{"compound": "Ge2SbGaTeSe4", "space_group": "No. 156", "method": "MACE-MPA-0 (machine-learned potential)", "remark": "doubtful: it includes the strain energy of another functional's geometry", "energy of mixing from Ge2SbGaTe5 and Ge2SbGaSe5 in the P3m1 structure [meV/atom]": 12.24}